{"compound": "bare Ru(0001)", "system": "band of the torsion of CH3 bonded to Ru and Si (2 modes per cell) at the reacting site before the step Cl* + SiMe3* → SiMe3Cl (earlier: SiMe3Cl dissociates at its bond to Cl), 1.0 nm² cell", "method": "GGA-PBEsol", "remark": "not checked against measurements", "IR band intensity per simulation cell (electric field along the surface normal) [km/mol]": 3.7}
{"compound": "pristine W(110) slab", "system": "band of the antisymmetric C-H stretch of CH3 bonded to C (the higher in wavenumber of 2 such; 2 modes per cell) at the reacting site after the step Ru(dmbd)(CO)3 → Ru(dmbd)(CO)2* + CO* (dmbd = 2,3-dimethylbutadiene), 1.1 nm² cell", "method": "rev-vdW-DF2", "remark": "not checked against measurements; the product may have lower forms", "IR band intensity per simulation cell (electric field along the surface normal) [km/mol]": 0.7}
{"compound": "α-cristobalite SiO2(101) slab bearing 4.9 single silanols (≡Si-OH) per square nanometer of surface", "system": "band of the O-H stretch of OH bonded to Hf and Si (one mode per cell) at the reacting site after the step Hf-O-H* + SiH(NMe2)3 → Hf-O-SiH(NMe2)2* + HNMe2 (earlier: HfCl4 binds at O-H and loses Cl as HCl, then H2O replaces the grafted group's Cl with OH, releasing HCl (three times)), 1.6 nm² cell", "method": "GGA-PBEsol", "remark": "not checked against measurements; the product may have lower forms; rough, from few k-points", "IR intensity per cell summed over both in-plane directions [km/mol]": 160}
{"compound": "amorphous InGaZnO4 with 6.9 OH per nm²", "system": "band of the rock of CH3 bonded to Al (2 modes per cell) at the reacting site before the step O-AlMe(OiPr)* + H2O → O-Al(OH)(OiPr)* + CH4 (earlier: AlMe2(OiPr) monomer binds at O-H and loses Me as CH4), 1.2 nm² cell", "method": "GGA-PBEsol", "remark": "not checked against measurements; one small patch, and a learned potential made the glass", "IR band intensity per simulation cell (electric field along the surface normal) [km/mol]": 2.9}
{"compound": "H-terminated Ge(100)-(2×1) (one H per dimer atom)", "system": "band of the C-H stretch of CH2 bonded to C and N (the lower in wavenumber of 2 such; one mode per cell) at the reacting site after the step Ge-H* + Hf(NEtMe)4 → Ge-NEtMe* + HfH(NEtMe)3, 1.3 nm² cell", "method": "rev-vdW-DF2", "remark": "not checked against measurements; the product may have lower forms", "IR band intensity per simulation cell (electric field along the surface normal) [km/mol]": 0.3}
{"compound": "(OH + H)/Si(100)-(2×1) with one pair on every dimer and all pairs oriented alike along the row", "system": "band of the antisymmetric Mo-O stretch of O bonded to Mo (one mode per cell) at the reacting site before the step O-H* + O-MoO2Cl* → (O)2MoO2* + HCl (earlier: MoO2Cl2 binds at O-H and loses Cl as HCl), 1.2 nm² cell", "method": "r2SCAN+rVV10", "remark": "not checked against measurements", "IR band intensity per simulation cell (electric field along the surface normal) [km/mol]": 40}
{"compound": "sphalerite-type ZnS(110) with a 2:1 mix of molecular and dissociated (SH + H) H2S, totaling one molecule per surface Zn", "system": "band of the scissor of SH2 bonded to Zn (3 modes per cell) at the reacting site before the step S-H* + HfCl4 → S-HfCl3* + HCl, 1.2 nm² cell", "method": "GGA-PBEsol", "remark": "not checked against measurements", "IR band intensity per simulation cell (electric field along the surface normal) [km/mol]": 3.6}
{"compound": "hydroxylated m-HfO2(001) surface at a bridging OH coverage of 7.6 nm⁻²", "system": "band of the bend of OH bonded to two Hf (mixed with the antisymmetric Hf-O stretch of OH bonded to two Hf; the 5th highest in wavenumber of 5 such; one mode per cell) at the reacting site before the step O-H* + HfCl4 → O-HfCl3* + HCl, 1.1 nm² cell", "method": "rev-vdW-DF2", "remark": "not checked against measurements; less sure, as it couples to atoms that were held", "IR band intensity per simulation cell (electric field along the surface normal) [km/mol]": 0.1}
{"compound": "uncovered MgO(100)", "system": "band of the umbrella of CH3 bonded to Mg and Si (one mode per cell) at the reacting site after the step SiMe3(NMe2) → SiMe3* + NMe2*, 1.4 nm² cell", "method": "r2SCAN+rVV10", "remark": "not checked against measurements; the product may have lower forms", "IR band intensity per simulation cell (electric field along the surface normal) [km/mol]": 2.7}
{"compound": "bare Ir(111)", "system": "band of the skeletal bend at CH bonded to two C, Ir and Pt (the higher in wavenumber of 2 such; one mode per cell) at the reacting site after the step Pt(MeCp)Me3 → C9H15Pt* + H* (Pt(MeCp)Me3 dissociates at a C-H bond of the ring's methyl), 1.0 nm² cell", "method": "r2SCAN+rVV10", "remark": "not checked against measurements; the product may have lower forms", "IR band intensity per simulation cell (electric field along the surface normal) [km/mol]": 2.0}
{"compound": "β-Si3N4(0001) with 6.0 NH2/nm² and 6.0 NH/nm²", "system": "band of the rock of NH2 bonded to Si (one mode per cell) at the reacting site after the step N-H* + N-HfCl3* → (N)2HfCl2* + HCl (earlier: HfCl4 binds at N-H and loses Cl as HCl), 1.5 nm² cell", "method": "r2SCAN+rVV10", "remark": "not checked against measurements; the product may have lower forms", "IR band intensity per simulation cell (electric field along the surface normal) [km/mol]": 0.1}
{"compound": "hydroxylated hexagonal La2O3(0001) surface with 10.0 OH/nm²", "system": "band of the O-H stretch of OH bonded to three La (3 modes per cell) at the reacting site before the step O-H* + HfCl4 → O-HfCl3* + HCl, 1.2 nm² cell", "method": "r2SCAN+rVV10", "remark": "not checked against measurements; one of several forms of this termination", "IR band intensity per simulation cell (electric field along the surface normal) [km/mol]": 20}
{"compound": "hydroxylated α-Al2O3(0001) with a bridging OH density of 15.3 nm⁻²", "system": "band of the bend of OH bonded to three Al (the lower in wavenumber of 2 such; one mode per cell) at the reacting site after the step O-SiMe3* + AlMe3 → O-AlMe2* + SiMe4 (earlier: SiMe3(NMe2) binds at O-H and loses NMe2 as HNMe2), 1.4 nm² cell", "method": "GGA-PBEsol", "remark": "not checked against measurements; the product may have lower forms; less sure, as it couples to atoms that were held; rough, from few k-points", "IR intensity per cell summed over both in-plane directions [km/mol]": 280}
{"compound": "pristine Mo(110) slab", "system": "band of the rock of CH3 bonded to Mo and Si (the 2nd highest in wavenumber of 3 such; 2 modes per cell) at the reacting site before the step Cl* + SiMe3* → SiMe3Cl (earlier: SiMe3Cl dissociates at its bond to Cl), 1.1 nm² cell", "method": "GGA-PBEsol", "remark": "not checked against measurements", "IR band intensity per simulation cell (electric field along the surface normal) [km/mol]": 0.9}
{"compound": "pristine Co(0001) slab", "system": "band of the bend of CH bonded to two C (the 2nd highest in wavenumber of 3 such; one mode per cell) at the reacting site after the step aniline → NHPh* + H* (aniline dissociates at a bond to H), 0.8 nm² cell", "method": "r2SCAN+rVV10", "remark": "not checked against measurements; the product may have lower forms", "IR band intensity per simulation cell (electric field along the surface normal) [km/mol]": 0.4}